B2 cobalt aluminide, uniaxial strain ε = +1.5% along [110] by EAM (force field) (remark: without LO-TO splitting) => top zone-centre optical mode 383 cm^-1
half-Heusler PtMgSb by r²SCAN => electronic DOS in a window of about ±0.2 eV centered on the Fermi energy 0.390 states/eV per atom, average band velocity magnitude at EF 8.494 10⁵ m/s